Calculated properties

KSmSe2 in R-3m, rhombohedral | r2SCAN+rVV10 | electron mass (in the ab plane): 0.46 m_e | electron mass (along c): 0.72 m_e
α-cristobalite silicon(IV) oxide in P4_12_12, tetragonal | r²SCAN | electron mass (in the ab plane): 0.55 m_e | electron mass (along c): 0.54 m_e; vs lab value: SiO2 (amorphous): electron mass 0.5 m_e (film, tunnelling effective mass, thermally grown thin oxide, Fowler-Nordheim tunnelling)
C10H18N4O2 in P2_12_12, orthorhombic | r2SCAN+rVV10 | electron mass (along b): 3.5 m_e | electron mass (along a): 8.1 m_e | electron mass (along c): 44 m_e
CsLiTiS3 in Cmcm, orthorhombic | r²SCAN | electron mass (along c): 0.43 m_e | electron mass (along a): 0.85 m_e | electron mass (along b): 12 m_e
FrBaTaS4 in P2_1/m, monoclinic | r2SCAN+rVV10 | electron mass (along b): 2.5 m_e | electron mass (at 21° from a): 2.6 m_e | electron mass (at 2° from [101]): 4.6 m_e
PTeSe3 in P2_1/c, monoclinic | r2SCAN+rVV10 | electron mass (at 19° from the normal to the bc plane): 0.47 m_e | electron mass (at 19° from c): 2.0 m_e | electron mass (along b): 3.5 m_e
CuCr(PO4)2 in P2_1/m, monoclinic | r2SCAN+U | electron mass (along b): 3.4 m_e | electron mass (along a): 8.2 m_e
LiIn2GaI4 in P2/m, monoclinic | r2SCAN+rVV10 | electron mass (at 4° from [101]): 0.25 m_e | electron mass (along b): 0.32 m_e | electron mass (at 7° from [10−1]): 0.46 m_e
KNpF4 in Cmmm, orthorhombic | r²SCAN | electron mass (along a): 10 m_e | electron mass (along c): 11 m_e | electron mass (along b): 24 m_e
Pd2As2O7 in C2/c, monoclinic | r²SCAN | electron mass (at 12° from [101]): 1.1 m_e | electron mass (along b): 1.9 m_e | electron mass (at 14° from [10−1]): 2.2 m_e
Na2TlBiCl6 in R3 | r2SCAN+rVV10 | electron mass (in the ab plane): 2.8 m_e | electron mass (along c): 3.9 m_e
K2Co3V2O8(OH)2 in C2/m, monoclinic | r2SCAN+U | electron mass (along c): 8.8 m_e | electron mass (normal to the bc plane): 31 m_e | electron mass (along b): 34 m_e
Cs4U3Si4O17 in Cm, monoclinic | r2SCAN+U | electron mass (along a): 2.3 m_e | electron mass (along b): 5.4 m_e
Na2BaCoV2O8 in P-3, trigonal | r2SCAN+U | electron mass (in the ab plane): 2.1 m_e | electron mass (along c): 18 m_e
Li2BaHfS4 in I-42m, tetragonal | r²SCAN | electron mass (in the ab plane): 1.0 m_e | electron mass (along c): 0.76 m_e
Cs2RbMnCl6 in I4/mmm | r2SCAN+U+rVV10 | electron mass (in the ab plane): 0.89 m_e
C13H21NaO4 in P1, triclinic | r2SCAN+rVV10 | electron mass (at 11° from a): 1.8 m_e | electron mass (at 12° from the normal to the ac plane): 2.8 m_e
Rb2PrTmS4 in P2/m, monoclinic | r2SCAN+rVV10 | electron mass (along b): 0.44 m_e | electron mass (at 8° from the normal to the bc plane): 0.59 m_e | electron mass (at 8° from c): 0.80 m_e
Rb2NiPt2O6 in C2/m, monoclinic | r2SCAN+U | electron mass (at 16° from [10−1]): 1.1 m_e | electron mass (along b): 1.5 m_e | electron mass (at 6° from [101]): 6.5 m_e
BaCaSe2 in P6_3/mmc, hexagonal | r2SCAN+rVV10 | electron mass (in the ab plane): 0.64 m_e | electron mass (along c): 0.43 m_e
calcium chromate(V) in C2, monoclinic | r2SCAN+U | electron mass (along c): 5.3 m_e | electron mass (normal to the bc plane): 8.9 m_e | electron mass (along b): 18 m_e
C14H28Al4B2Br14N4 in P-1 | r2SCAN+rVV10 | electron mass (at 6° from the normal to the ab plane): 37 m_e
C6H18B3Cl6N3Si3 in R3c, rhombohedral | r2SCAN+rVV10 | electron mass (in the ab plane): 1.9 m_e | electron mass (along c): 1.6 m_e
scandium sesquitelluride in Fdd2, orthorhombic | r2SCAN+rVV10 | electron mass (along a): 0.43 m_e | electron mass (along c): 1.2 m_e | electron mass (along b): 6.2 m_e
Na2TlCl5 in Cmcm, orthorhombic | r2SCAN+rVV10 | electron mass (along c): 0.47 m_e | electron mass (along a): 0.69 m_e | electron mass (along b): 1.3 m_e
Ba3Sc2PuO9 in P-3m1, trigonal | r²SCAN | electron mass (in the ab plane): 14 m_e | electron mass (along c): 33 m_e
Ba2LaTaO6 in R-3, rhombohedral | r²SCAN | electron mass (in the ab plane): 0.95 m_e | electron mass (along c): 0.93 m_e
C21H13CdNO4 in P-1, triclinic | r2SCAN+rVV10 | electron mass (at 8° from [111]): 5.6 m_e | electron mass (at 10° from a): 14 m_e | electron mass (at 11° from [01−1]): 28 m_e
C12H16N2O6S2 in P21/c | r2SCAN+rVV10 | electron mass (along c): 1.3 m_e | electron mass (along b): 2.8 m_e
Rb2SiH4 in P21/m | r²SCAN | electron mass (at 12° from [10−1]): 0.62 m_e | electron mass (along b): 0.65 m_e | electron mass (at 4° from [101]): 1.6 m_e
Pa2SeCl8 in C2/m, monoclinic | r2SCAN+rVV10 | electron mass (along c): 6.3 m_e
BaCo2O4 in Pmmn | r2SCAN+U | electron mass (along c): 0.84 m_e | electron mass (along b): 0.99 m_e | electron mass (along a): 1.7 m_e